Cd₃MgS₃Se₂Zn (space group Cm, #8) | sX-LDA (remark: doubtful: it includes the strain energy of another functional's geometry) | energy of mixing from Cd4ZnS3Se2 and Mg4ZnS3Se2 in the Cm structure: 5.643 meV/atom